DFT results

Ga4IrBa (space group #51) | r²SCAN | calculated band-gap energy 0.0 eV
AlTbCaTe4 (space group #62) | HSE06 (remark: 4f levels left out) | calculated band-gap energy 2.1 eV
Ga2RuNi (space group #123) | r²SCAN | G-modulus 90 GPa | Young's modulus E 234 GPa
SrCu2Ga2 (space group I4/mmm) | r²SCAN | D_calc 6.20 g/cm^3 | energy of cohesion 3.37 eV per atom | Fermi-level density of states 0.504 per eV per atom
Al2Se3 (space group #9), (010)-oriented surface | DD-RSH-CAM, as a correction to r²SCAN (remark: edges about 0.6 eV deeper on a face of like energy) | DD-RSH-CAM ionization energy (IE) of the lowest-energy facet 6.59 eV | electron affinity (EA) from the DD-RSH-CAM hybrid functional 3.10 eV
Pb6PdY2 (space group #225), (311)-oriented surface | r²SCAN (remark: perhaps lowered by a distortion) | surface energy 0.2 J/m^2
ScCeLaPN5 (space group #69) | r²SCAN | G-modulus 101 GPa | Young's modulus E 254 GPa
MgCs2Te2 (space group #115) | r²SCAN+rVV10 | G-modulus 10 GPa | Young's modulus E 25 GPa
Li2Mg11Cd4Ge2Te18 (space group C222), neutral Cd vacancy, Cd-rich | r²SCAN | E_f 1.5 eV
AlCo28 (space group #217) | r²SCAN | heat of formation 0.0 eV per atom
BeGeAs2 (space group Pca21) | r²SCAN | volume per atom 20 Å³/atom
AlCuPt2 (space group #123), (102)-oriented surface | r²SCAN | surface energy 1.6 J/m^2